DFT results

We ran DFT (PBEsol) on Ca2ScAg3 in P4/mmm and found that its (ρλ)_ab is 10.43 10⁻¹⁶ Ω m², its ρ × λ parallel to the c axis is 14.21 10⁻¹⁶ Ω m², its Poisson's ratio (Hill) is 0.322, its longitudinal acoustic velocity (polycrystalline average) is 3.858 km s⁻¹, its S-wave velocity of the polycrystalline material is 1.975 km s⁻¹ and its Debye temperature from elastic constants is 233.7 K.
We ran r2SCAN meta-GGA on Ag₂BaMg in R-3m and found that its (ρλ)_ab is 13.00 10⁻¹⁶ Ω m² and its ρ × λ parallel to the c axis is 25.70 10⁻¹⁶ Ω m².
We ran DFT (PBEsol) on Mo in Im-3m (uniaxial [001] strain of +3%) and found that its (ρλ)_ab is 6.015 10⁻¹⁶ Ω m², its ρ × λ parallel to the c axis is 5.998 10⁻¹⁶ Ω m², its E(ε) − E(0) is 17.75 meV/atom and its stress along the uniaxial loading direction (positive for tension) is 11.47 GPa.
When Sc2Se in P-3m1 is calculated with r2SCAN meta-GGA, the (ρλ)_ab is 16.40 10⁻¹⁶ Ω m² and the ρ × λ parallel to the c axis is 16.47 10⁻¹⁶ Ω m².
We ran DFT (PBEsol) on SeTeY₂ in P4mm (constrained to the In₂TeSe lattice) and found that its (ρλ)_ab is 14.81 10⁻¹⁶ Ω m² and its ρ × λ parallel to the c axis is 22.93 10⁻¹⁶ Ω m².
When Pt₂ScSn in I4/mmm is calculated with r2SCAN meta-GGA, the (ρλ)_ab is 10.76 10⁻¹⁶ Ω m² and the ρ × λ parallel to the c axis is 9.829 10⁻¹⁶ Ω m².
We ran DFT (PBEsol) on AlRu in I4₁/amd (constrained to the RuPt lattice) and found that its (ρλ)_ab is 8.260 10⁻¹⁶ Ω m² and its ρ × λ parallel to the c axis is 9.902 10⁻¹⁶ Ω m².
When Ir2Ag in I4/mmm is calculated with r2SCAN meta-GGA, the (ρλ)_ab is 8.755 10⁻¹⁶ Ω m² and the ρ × λ parallel to the c axis is 14.26 10⁻¹⁶ Ω m².
When AlBaPdSi₂ in I-4m2 is calculated with DFT (PBEsol), the (ρλ)_ab is 18.33 10⁻¹⁶ Ω m², the ρ × λ parallel to the c axis is 28.80 10⁻¹⁶ Ω m², the Poisson's ratio (Hill) is 0.257, the longitudinal acoustic velocity (polycrystalline average) is 5.284 km s⁻¹, the S-wave velocity of the polycrystalline material is 3.021 km s⁻¹ and the Debye temperature from elastic constants is 371.3 K.
When CuSnSr in P6₃/mmc is calculated with DFT (PBEsol), the (ρλ)_ab is 10.40 10⁻¹⁶ Ω m², the ρ × λ parallel to the c axis is 31.18 10⁻¹⁶ Ω m², the Poisson's ratio (Hill) is 0.318, the longitudinal acoustic velocity (polycrystalline average) is 3.591 km s⁻¹, the S-wave velocity of the polycrystalline material is 1.855 km s⁻¹ and the Debye temperature from elastic constants is 207.9 K.
We ran DFT (PBEsol) on CNSiZr in R3m (constrained to the AlZrCN lattice) and found that its (ρλ)_ab is 12.85 10⁻¹⁶ Ω m² and its ρ × λ parallel to the c axis is 9.836 10⁻¹⁶ Ω m².
When Hf₂WZr in P4/mmm (constrained to the ZrTi₂W lattice) is calculated with r2SCAN meta-GGA, the (ρλ)_ab is 4.744 10⁻¹⁶ Ω m² and the ρ × λ parallel to the c axis is 9.744 10⁻¹⁶ Ω m².
We ran r2SCAN meta-GGA on MoPt₂W in P4/mmm (constrained to the WMoRh₂ lattice) and found that its (ρλ)_ab is 6.673 10⁻¹⁶ Ω m².
When VTa2 in P-3m1 (on the lattice of VMo2) is calculated with DFT (PBEsol), the (ρλ)_ab is 4.752 10⁻¹⁶ Ω m² and the ρ × λ parallel to the c axis is 4.261 10⁻¹⁶ Ω m².
We ran DFT (PBEsol) on SrPt2In2 in I4/mmm and found that its (ρλ)_ab is 10.49 10⁻¹⁶ Ω m², its ρ × λ parallel to the c axis is 14.36 10⁻¹⁶ Ω m², its Poisson's ratio (Hill) is 0.391, its longitudinal acoustic velocity (polycrystalline average) is 3.430 km s⁻¹, its S-wave velocity of the polycrystalline material is 1.453 km s⁻¹ and its Debye temperature from elastic constants is 172.9 K.
We ran DFT (PBEsol) on In3TeIS in P3m1 and found that its (ρλ)_ab is 46.89 10⁻¹⁶ Ω m², its ρ × λ parallel to the c axis is 42.02 10⁻¹⁶ Ω m², its Poisson's ratio (Hill) is 0.377, its longitudinal acoustic velocity (polycrystalline average) is 2.785 km s⁻¹, its S-wave velocity of the polycrystalline material is 1.238 km s⁻¹ and its Debye temperature from elastic constants is 135.3 K.